First-principles data

Task: estimate the LC-ωPBE result for In2Ga4NP4As (P1).
Answer: enthalpy of mixing ΔH_mix from the R3 end members In6NP4As and Ga6NP4As -7.139 meV per atom